First-principles data

r2SCAN meta-GGA run on monoclinic CeZrTaN₃ (space group P2₁/m) finished: resistivity times mean free path along worst axis = 44.1 ×10⁻¹⁶ Ω m²
r2SCAN meta-GGA run on ThCr2Si2-type KNi₂Se₂ finished: resistivity times mean free path along worst axis = 42.1 ×10⁻¹⁶ Ω m², spin polarisation of current = -5 %
r2SCAN meta-GGA run on V₂GeC MAX phase finished: resistivity times mean free path along worst axis = 11.9 ×10⁻¹⁶ Ω m²
r2SCAN meta-GGA run on Y2Cu (space group Pnma) finished: resistivity times mean free path along worst axis = 39.5 ×10⁻¹⁶ Ω m²